DFT results

Al1 Ba1 Ga1 H2 O3 (P-62c) / DFT-PBEsol / ρ_calc: 4.637 g/cm^3 / average distance from each atom to its closest neighbor: 1.902 Å / lattice parameter along the a axis: 5.525 Å / c-axis lattice parameter: 7.696 Å / mean distance between the hydrogen site and the 2 closest atoms: 1.924 Å
Cu1 Ge2 O5 Sn1 (P3m1) / LDA+U / maximum local spin moment: 0.123 μ_B
Cr1 Fe2 Ni1 (P4mm) / DFT-PBE / electronic density of states near the Fermi level (within about 0.2 eV): 0.872 states/eV per atom / mean magnitude of the group velocity on the Fermi surface: 3.163 10⁵ m/s / degree of spin polarisation around E_F: -6.01 % / maximum local spin moment: 2.342 μ_B / orientationally averaged unscreened plasma frequency: 5.120 eV / free-carrier plasma energy in the ab plane: 5.485 eV
Sn4Se5S3 (Cm) / HSE06@PBE / calculated E_g (direct): 1.099 eV